First-principles data

| compound | space group | system | method | result |
|---|---|---|---|---|
| monoclinic La$_3$NPSb | P2$_1$/m | (110)-oriented surface, film thickness 11.5 Å | DFT (PBEsol) | electron affinity 3.07 eV |
| Pd3Te2 | Cmcm | Pt substituting for Pd (9-fold site), 16.7% Pt | AM05 | density of states within about 0.4 eV of the Fermi level 0.529 states/eV per atom |